DFT results

* LaBiO2Cl2 (P21/m): r2SCANh calculated energy band gap 5.06 eV
* cubic Cs$_{2}$GeF$_{6}$ (cesium hexafluorogermanate) (Fm$\bar{3}$m, cubic): PBE net spin moment 0.00 μ_B/atom
* tetragonal KAcSn$_{2}$O$_{6}$ (P4/mmm, tetragonal): HSE06 calculated energy band gap 3.07 eV
* ScNi2Al3 (P4/mmm): r2SCAN calculated energy band gap 0.00 eV
* hexagonal CsBiIn$_{2}$O$_{6}$ (P6$_{3}$/m, hexagonal): r2SCAN formation energy per atom -1.53 eV/atom
* monoclinic CsNaLa$_{2}$O$_{4}$ (P2$_{1}$, monoclinic): r2SCAN+rVV10 theoretical density 5.43 g/cc, cohesive energy 5.52 eV/atom
* monoclinic PbTaO$_{4}$ (C2, monoclinic): r2SCAN+rVV10 V/N 13.8 Å3/atom
* tetragonal LiCaBi (P4/nmm, tetragonal): r2SCAN net spin moment 0.00 μ_B/atom
* trigonal K$_{3}$Sc(PO$_{4}$)$_{2}$ (P$\bar{3}$, trigonal): r2SCAN+rVV10 theoretical density 3.05 g/cc, formation energy with respect to competing phases -60 meV atom⁻¹, cohesive energy 5.47 eV/atom
* triclinic ZrCl$_{3}$ (zirconium trichloride) (P$\bar{1}$, triclinic): r2SCAN+D4 formation energy per atom -2.07 eV/atom [lab value: ZrCl3 (phase not stated): formation enthalpy -179 kcal/mol (single crystal, 298.15 K)]
* L10 NiCu: PBEsol theoretical density 9.42 g/cc, DOS at E$_{F}$ 1.08 per eV per atom
* hexagonal TlVI$_{3}$ (P6$_{3}$/mmc, hexagonal): r2SCAN+rVV10 spin polarisation of the current along its most favourable direction 0.0 %, largest altermagnetic splitting between spin-up and spin-down bands 0.00 eV, average altermagnetic spin splitting 0.000 eV, energy of the lowest non-altermagnetic order relative to the lowest altermagnetic order -3.0 meV per magnetic atom
* cubic CuCl (cuprous chloride) (P$\bar{4}$3m, cubic): r2SCAN theoretical density 4.29 g/cc, formation energy with respect to competing phases 90 meV atom⁻¹, cohesive energy 3.11 eV/atom [lab value: CuCl (F-43m): cohesive energy 144.4 kcal/mol (298 K); CuCl (zincblende, F-43m): density 4.136 g/cm³]
* hexagonal Ca$_{2}$CuZn$_{2}$P$_{3}$ (P6$_{3}$/mmc, hexagonal): r2SCAN net spin moment 0.00 μ_B/atom
* triclinic LiB$_{2}$O$_{3}$ (P$\bar{1}$, triclinic): HSE06 calculated min. direct gap 4.31 eV
* Pd2ZrIn (Fm-3m): PBE V/N 18.2 Å3/atom
* Eu2H2S (P-3m1): r2SCAN+U, with Eu²⁺ and U = 5 eV r2SCAN+U energy of the lowest unoccupied 4f state 10.9 eV, top of the occupied 4f states (r2SCAN+U) 0.7 eV
* monoclinic Na$_{5}$IO$_{6}$ (C2/m, monoclinic): r2SCAN ΔE for O$_{2}$ release 3.17 eV per molecule, mass loss as O$_{2}$ in the first decomposition step 18.9 %
* tetragonal Cs$_{2}$MnPdCl$_{6}$ (P4/mmm, tetragonal), transition: Néel: PBE force theorem θ$_{CW}$ (magnetic force theorem) -128 K, energy width of the spin-wave dispersion within the force-theorem approach 405 meV, magnon velocity from the magnetic force theorem 30.9 km/s
* LiNiO2 (C2/m): r2SCAN+U+rVV10 site magnetic moment (max.) 0.97 μB, saturation magnetisation μ_0M_s 0.00 T, lowest energy among non-FM spin configurations, referenced to FM -6 meV per magnetic atom
* rhombohedral Cu$_{4}$Zn$_{3}$ (R$\bar{3}$m, rhombohedral): r2SCAN B$_{0}$ 139 GPa
* Pb2FeVO6 (P4mm): r2SCAN+U net spin moment 0.00 μ_B/atom
* monoclinic CoFeVO$_{5}$ (C2/c, monoclinic), transition: Néel: r2SCAN+U fit to orders mean-field Néel temperature T_N from energy mapping 446 K, Weiss temperature θ from a fit to spin-configuration energies -353 K, magnon bandwidth from energy mapping 57 meV, spin-wave velocity (total-energy mapping) 18.5 km/s
* Cu2FeHfS4 (Pc): r2SCAN net spin moment 0.00 μ_B/atom
* Mn2Se3 (Immm): r2SCAN theoretical density 5.36 g/cc, formation energy with respect to competing phases 58 meV atom⁻¹, cohesive energy 3.53 eV/atom, DOS at E$_{F}$ 0.40 per eV per atom
* orthorhombic AgTaSe$_{3}$ (Pnma, orthorhombic): r2SCAN+rVV10 formation energy per atom -0.56 eV/atom
* trigonal Li$_{5}$BiI$_{2}$ (P3m1, trigonal): r2SCAN+rVV10 net spin moment 0.00 μ_B/atom
* cubic AgFeO$_{3}$ (Pm$\bar{3}$m, cubic): r2SCAN formation energy per atom -0.70 eV/atom
* rhombohedral Cs$_{2}$Pt$_{3}$Se$_{5}$ (R$\bar{3}$m, rhombohedral): HSEsol V/N 30.2 Å3/atom
* tetragonal Li$_{5}$CuS$_{3}$ (P4/nmm, tetragonal): r2SCAN V/N 15.0 Å3/atom
* rhombohedral LiMnF$_{3}$ (R3c, rhombohedral): PBE formation energy per atom -2.56 eV/atom
* RuAsTe (P21/c): r2SCAN theoretical density 8.44 g/cc, formation energy with respect to competing phases 136 meV atom⁻¹, cohesive energy 4.15 eV/atom [lab value: density 8.58 g/cm³ (arsenopyrite type, 298 K, X-ray density)]